Simulation summary

Q: What does r2SCAN+rVV10 give for Tl₂SrGeI₆ [R3, #146]?
A: The occupation n_6s per Tl atom is 2.0, the occupied Tl 6s band center relative to the valence band maximum is -3.98 eV, the occupation n_6p per Tl atom is 0.9, the occupation n_4s per Ge atom is 2.0, the occupied Ge 4s band center relative to the valence band maximum is -6.33 eV and the occupation n_4p per Ge atom is 1.8.

Q: What does HSE give for CaSbF₆ [R3̄, #148]?
A: The maximum absolute local magnetic moment on Sb (atomic-sphere integration) is 0.18 Bohr magnetons.

Q: What does r2SCAN+rVV10 give for C₉H₁₄Br₂N₄ [P2₁/m, #11]?
A: The stiffness coefficient c11 is 13.9 GPa, the stiffness coefficient c12 is 10.6 GPa, the stiffness coefficient c13 is 11.0 GPa, the stiffness coefficient c22 is 24.6 GPa, the stiffness coefficient c23 is 10.9 GPa and the stiffness coefficient c33 is 22.2 GPa.

Q: What does r²SCAN give for PdPt₆In [P4/mmm, #123]?
A: The Drude plasma frequency is 5.52 eV, the root-mean-square Fermi velocity is 4.09 ×10⁵ m/s, the λ × ρ_0 is 7.29 ×10⁻¹⁶ Ω m², the plasma frequency along the direction where it is lowest is 5.35 eV, the highest plasma frequency ω_p in any direction is 5.60 eV and the ρλ product along the best axis is 7.17 ×10⁻¹⁶ Ω m².

Q: What does r²SCAN give for TiRh₄ [I4/m, #87]?
A: The Drude plasma frequency is 3.83 eV, the root-mean-square Fermi velocity is 3.45 ×10⁵ m/s, the λ × ρ_0 is 13.0 ×10⁻¹⁶ Ω m², the plasma frequency along the direction where it is lowest is 3.77 eV, the highest plasma frequency ω_p in any direction is 3.85 eV and the ρλ product along the best axis is 12.9 ×10⁻¹⁶ Ω m².

Task: estimate the r2SCAN+rVV10 result for BaAuS₆ [P1̄, #2].
Answer: stiffness coefficient c24 0.5 GPa, stiffness coefficient c25 -0.9 GPa, stiffness coefficient c26 -1.5 GPa, stiffness coefficient c34 7.2 GPa, stiffness coefficient c35 -1.0 GPa and stiffness coefficient c36 5.6 GPa

Task: estimate the r2SCAN+rVV10 result for SrGeSe₂ [Pmc2₁, #26].
Answer: average QTAIM atomic volume of Sr 18.4 Å^3, average QTAIM atomic volume of Ge 21.1 Å^3 and average QTAIM atomic volume of Se 31.9 Å^3

Task: estimate the r²SCAN result for LaMgPd₂Ga₂ [P3̄m1, #164].
Answer: interband contribution to ε_2 at 3 eV 7.2 and interband contribution to ε_2 at 5 eV 7.0

Task: estimate the r²SCAN result for FrAgF₅ [Immm, #71].
Answer: effective mass of electrons 0.15 m_0

Q: What does r²SCAN give for cubic Laves phase YbFe2 [Fd-3m]?
A: The electric field gradient V_zz at Fe is -4.09 ×10²¹ V/m² and the (V_xx − V_yy)/V_zz at the Fe site is 0.07.

Q: What does HSE give for Rb₃TcO₃ [Cmcm, #63]?
A: The computed band-gap energy is 3.07 eV.

Q: What does r²SCAN give for MoNi₂Ir [I4̄m2, #119]?
A: The DOS(E_F) is 0.78 per eV per atom.

Task: estimate the r²SCAN result for Ta₁₂MoO₃₃ [C2, #5].
Answer: average QTAIM atomic volume of Ta 9.4 Å^3, average QTAIM atomic volume of Mo 10.3 Å^3 and average QTAIM atomic volume of O 15.1 Å^3

Task: estimate the r²SCAN result for LaPtCu₄ [P6̄m2, #187].
Answer: interband contribution to ε_2 at 3 eV 11 and interband contribution to ε_2 at 5 eV 7.4

Q: What does r²SCAN give for Ba₂CaPtO₆ [Fm3̄m, #225]?
A: The optical absorption per unit volume of a small spherical particle in water between 400 and 700 nm is 9.2 μm²/μm³ and the optical absorption per unit volume of a small spherical particle in water between 700 and 1350 nm is 10 μm²/μm³.

Task: estimate the r²SCAN result for Mg₂Rh₃Sn [Cmmm, #65].
Answer: occupation n_4d per Rh atom 8.7, band center ε_4d − E_F of occupied Rh states -2.25 eV, occupation n_5s per Sn atom 1.3, band center ε_5s − E_F of occupied Sn states -8.56 eV, occupation n_5p per Sn atom 2.8 and band center ε_5p − E_F of occupied Sn states -4.12 eV